Computed values

compound	space group	method	CBM effective mass [m_0]
Cu₂CdTiS₂Se₂	C2, #5	MS-PBEl	0.85